Simulation summary

bare NiSi(010), in the setting Pnma, whose b is the shortest axis, surface Ni atom (bonded to 4 Si, and to F of the adsorbate; 0.1 Å above the adsorbate-free surface's top heavy atom) beside intact adsorbed WF6, coverage 0.89 per nm² / RPBE ΔSCF on r2SCAN+rVV10 geometries (remark: its lab check passed, but had no case like this; the thin slab distorts; the surface is metastable, as it has a lower form; partly dissociated, with a bond stretched by over 18%; at best metastable, as a reacted form is lower) / nickel 2p3/2 core-electron binding energy shift (ΔCEBE) from the same level in the substrate: -1.01 eV